Computed values

Task: estimate the LAK on r2SCAN geometries result for an O atom (bonded to 1 Ga and 3 Zn; 2.75 Å from the defect) at interstitial H (charge -1; as H on metal; nearest metals Zn at 1.8 Å, In at 2.0 Å, Zn at 2.1 Å, Ga at 3.1 Å and Ga at 3.4 Å) in amorphous InGaZnO₄ quenched at 3 K/ps (remark: such values missed their lab check; a learned potential made the glass; usually not the lowest form at this charge; includes a lasting rearrangement of the glass).
Answer: C_Q(¹⁷O) 2.58 MHz